Computed values

When Se_{Ge} in diamond-cubic Ge (1 × 10²⁰ cm⁻³ defects in the +1 charge state, 1 unpaired electron each, excluding scattering by free carriers) is calculated with PBEsol (partly with r2SCAN force constants) + T-matrix and Boltzmann transport (remark: the same calculation in r2SCAN missed its lab check on dopants that give free carriers; leaves out scattering by the defect's spin or reorientation; from a small supercell, whose images affect the defect strongly; the host's gap nearly or wholly closes in this functional; sensitive to a small gap between the defect's levels), the avg. phonon-defect relaxation rate 1/τ_def (f = 0.5 THz) is 0.075 ns⁻¹, the avg. phonon-defect relaxation rate 1/τ_def (f = 1 THz) is 1.5 ns⁻¹, the avg. phonon-defect relaxation rate 1/τ_def (f = 1.5 THz) is 15 ns⁻¹, the avg. phonon-defect relaxation rate 1/τ_def (f = 2 THz) is 43 ns⁻¹, the avg. phonon-defect relaxation rate 1/τ_def (f = 3 THz) is 25 ns⁻¹ and the avg. phonon-defect relaxation rate 1/τ_def (f = 4 THz) is 30 ns⁻¹.
When interstitial H next to interstitial N in 4H-SiC (P63mc) (4H polytype, charge 0, Cs symmetry, local vibrational mode: the highest of 8, mainly a stretch of C-H) is calculated with DFT (r2SCAN), the harmonic vibrational frequency is 2965 cm-1, the harmonic wavenumber with deuterium substituted for the hydrogen atom of the defect is 2169 cm-1 and the harmonic frequency with ¹³C replacing one ¹²C atom 1.09 Å from the defect's H is 2957 cm-1.
When a Ga atom (bonded to 5 O at 1.84 to 2.12 Å) in a-InGaZnO4 model prepared by cooling at 3 K/ps (pristine, quenched model 1) is calculated with DFT (r2SCAN) (remark: such values missed their lab check; a learned potential made the glass), the ⁷¹Ga quadrupolar coupling constant C_Q is -13.1 MHz and the EFG tensor asymmetry is 0.88.
We ran HSE06 ΔSCF on r2SCAN+rVV10 geometries on a surface O atom (bonded to H and 5 Mg; donating an H bond to F; 0.1 Å above the adsorbate-free surface's top heavy atom) beside reacted HF (split into F (on Mg) and H (on O)) on MgO(100) (clean surface) (adsorbed at a surface density of 0.71 × 10¹⁴ per cm²) (remark: its lab check passed, but had no case like this; other products may be lower) and found that its binding energy E_b of the oxygen 1s level with respect to the vacuum level of the surface without adsorbates (calibrated to one measured line) is 535.56 eV and its O 1s BE shift from the substrate signal is 1.86 eV.
When the gas-phase reaction CoCp(cod) → CoCp + cod (cod: 1,5-cyclooctadiene) is calculated with PBE0-D3(BJ), the shortest Co-C bond length to the leaving ligand in the reactant is 1.994 Å, the longest Co-C bond length to the leaving ligand in the reactant is 2.004 Å, the total Wiberg-Mayer bond order to the dissociating ligand is 1.91, the net Bader charge on the leaving group in the reactant is -0.32 e and the D_e (frozen fragment geometries) is 380 kJ mol⁻¹.
We ran DD-RSH-CAM on H_{As} in zincblende AlAs (F-43m) and found that its shortest H–Al bond length, q = -2 is 1.61 Å and its H displacement from the ideal lattice site, charge state -2 is 1.08 Å.
We ran r2SCAN+rVV10 on r2SCAN geometries on one impact of a neutral 25 eV Ar atom on pristine Si(100) in the p(2×2) asymmetric-dimer structure (incident along the normal, on a line that passes 1.31 Å from Si 0.7 Å below the top and 0.90 Å from Si 1.4 Å below the top, slab at 0 K, at the moment of the greatest force on the projectile) (remark: not checked against measurements; one trajectory, not a mean) and found that its potential energy change ΔE_pot from the resting slab and far-off projectile is 10.31 eV.
When one Li atom on free-standing pristine monolayer 1H-MoSe2 is calculated with rev-vdW-DF2 on r2SCAN+rVV10 geometries (remark: not checked against measurements), the through-sheet diffusion barrier from where the atom lands is 2.84 eV.
When the reaction O-H* + Mo(MeCp)(CO)2(NO) → O-Mo(CO)2(NO)* + MeCpH (Mo(MeCp)(CO)2(NO) = dicarbonyl(methylcyclopentadienyl)(nitrosyl)molybdenum) on non-crystalline TiO2 with 4.1 surface OH groups per square nanometer (1.46 nm² slab cell, gas phase at 10 Pa) is calculated with transition-state theory on r2SCAN+rVV10 (remark: this method missed its lab check on sticking probabilities; one patch of a glass that a learned potential made), the Arrhenius activation energy for reaction from the adsorbed state (250 °C) is 0.96 eV, the base-10 logarithm of the Arrhenius A factor for reaction from the adsorbed precursor state in s⁻¹ at 250 °C is 12.8, the log10 of the rate constant from the adsorbed state in s⁻¹ at 250 °C is 3.5, the log10 k_r (reverse reaction, k_r in s⁻¹) at 250 °C is 8.5 and the log10 of the fraction of impinging molecules that react at 250 °C is -7.0.
When the gas-phase dissociation NEtMe⁻ → NEt + CH3⁻ (parent molecule: ethylmethylaminyl radical) is calculated with ωB97M-V//ωB97X-D3(BJ) (remark: not checked against measurements), the 0 K dissociation energy is 3.66 eV.
When a single Mo adatom on free-standing pristine monolayer 1H-MoS2 under 6% biaxial tensile strain (transition state for permeation through the layer) is calculated with r2SCAN+rVV10, the energy penalty for distorting the sheet is 3.07 eV.
We ran RPBE ΔSCF on r2SCAN+rVV10 geometries on an S atom (bonded to C, and to Ru and Al of the surface) of intact adsorbed COS on bare RuAl(110) (coverage 1.00 per nm²) (remark: not checked against measurements; at best metastable, as a reacted form is lower) and found that its S 2p3/2 core-level shift (CLS) from S bound to C in gas-phase COS after conversion to the vacuum scale by adding the adsorbate-free surface's work function is -4.25 eV.
We ran LAK + Boltzmann transport on fcc Al(111) with one adsorbed O atom per cell (111 Å² surface cell) (remark: the same calculation in r2SCAN missed its lab check) and found that its 1 − p, with p the Fuchs specularity parameter (0 for specular reflection) is 0.640, its one surface's contribution to (ρ − ρ_0)d in a thick film is 6.18 μΩ cm nm, its diffuse-scattering cross-section of a single defect is 17.9 Å² and its Δ(ρt)/n_d with n_d in nm⁻² (clean surface as reference) is 1.73 μΩ cm nm.
When La,Nb co-doped antipolar orthorhombic Pbca ZrO2 with 3.12% La and 3.12% Nb on the cation sites (fully relaxed, single Zr30LaNbO64 SQS) is calculated with r2SCAN+rVV10 (remark: not checked against measurements), the minimum pseudocubic lattice parameter is 5.049 Å, the intermediate pseudocubic lattice parameter is 5.098 Å and the largest pseudocubic lattice parameter is 5.269 Å.
We ran DFT (r2SCAN) on Be_In at the (10-10) IDB* inversion domain boundary in InN (P6_3mc) (charge state -1) and found that its Q_Bader(Be), site nearest the fault plane is 1.74 e, its nearest-neighbour distance of Be at the site closest to the fault plane is 1.831 Å, its Bader charge on Be in the bulk-like region far from the fault is 1.74 e and its d_NN(Be) far from the fault is 1.857 Å.
We ran ωB97X-D3(BJ) on gaseous C2F5CN (name: pentafluoropropionitrile) and found that its minimum C-F bond length is 1.328 Å, its largest carbon–fluorine bond length is 1.345 Å, its minimum bond length d_min(C–C) is 1.483 Å, its length of the longest carbon–carbon bond is 1.556 Å and its bond distance d(C–N) is 1.146 Å.
We ran r2SCAN-D4//ωB97X-D3(BJ) on the gas-phase addition of BCl3 to MoOCl4 to form Mo(BCl2O)Cl5 (remark: not checked against measurements) and found that its enthalpy of the singlet transition state for step 2 of 2 relative to the separated reactants at 298 K is 18.8 kJ mol⁻¹.
When Co on In's site in bixbyite In2O3 (Ia-3) (charge +1, spin 1/2, on the In site with 6 O at a mean 2.18 Å, about S6 symmetry) is calculated with r2SCAN on HSE06 geometries, the net unpaired spin on all cobalt atoms combined is 1.04 electrons, the net unpaired spin on all indium atoms combined is 0.01 electrons and the net unpaired spin on all oxygen atoms combined is -0.06 electrons.
We ran HISS on N on O's site in amorphous In-Ga oxide (In:Ga = 1:2) (mean over sites) (remark: a learned potential made the glass; not checked against measurements, and a related check on crystals missed; a single hole may be bound too weakly) and found that its donor ionization energy (1+/0) is 1.48 eV, its (0/1−) defect level below the bottom of the conduction band is 1.44 eV, its (1+/0) defect level above the top of the valence band is 2.41 eV and its acceptor ionization energy (0/1−) is 2.45 eV.
When Pt solute in ZrN (Fm-3m) (element-rich limits at μ_i = μ_i(pure element) or where a vacancy formation energy reaches zero, other compounds neglected) is calculated with DFT (r2SCAN) (remark: not checked against measurements), the Zr-rich equilibrium activation enthalpy of interstitial diffusion, with its most stable site as the zero of energy is 7.81 eV and the N-rich equilibrium activation enthalpy of interstitial diffusion, with its most stable site as the zero of energy is 7.41 eV.
When Si_Ni–V_Ni defect complex in Ni2Si (Pnma) is calculated with DFT-PBEsol (remark: the same calculation in r2SCAN missed its lab check on diffusion in compounds), the E_m along c is 1.52 eV, the c-axis diffusion activation energy Q, E_f + E_m, stoichiometric composition at 300 °C is 4.47 eV and the migration barrier along the c axis relative to the lowest metastable state on the path is 1.41 eV.
When polar orthorhombic (Pca21) Hf0.5Zr0.5O2 with Gd on 3.12% of the cation sites, Ga on 3.12% of the cation sites and compensating vacancies on 1.56% of the O sites (stress-free, one quasi-random Hf15Zr15GdGaO63 cell) is calculated with r2SCAN+rVV10, the mean Z* of Gd is 4.04 e, the mean Z* of Hf is 5.23 e, the mean Z* of Zr is 5.29 e, the mean Z* of Ga is 3.44 e and the mean Z* of O is -2.62 e.
We ran r2SCAN ΔSCF on r2SCAN+rVV10 geometries on a C atom (bonded to 3 H and C; one of 2 alike) of intact adsorbed Hf(MeCp)2Me(OMe) on hydroxylated m-HfO2(-111) with terminal and bridging OH coverages of 2.3 and 2.3 nm⁻² (adsorbed at a surface density of 0.76 × 10¹⁴ per cm²) (remark: not checked against measurements) and found that its core-level C 1s binding-energy shift (relative to C bonded to 3 H and C in gaseous Hf(MeCp)2Me(OMe)) is -0.65 eV, its initial-state part of the C 1s shift (relative to C bonded to 3 H and C in gaseous Hf(MeCp)2Me(OMe)) is 0.45 eV and its final-state (screening) part of the C 1s shift (relative to C bonded to 3 H and C in gaseous Hf(MeCp)2Me(OMe)) is -1.10 eV.
We ran RPBE//rev-vdW-DF2 on the reaction AlCl* + H* → Al* + HCl* on Al/Rh-terminated RhAl(110) (remark: no saddle, and the path may rise further; the top lies below the separated reactants or products) and found that its E_max(proposed path) − ΣE(separately adsorbed reactants) is 2.27 eV.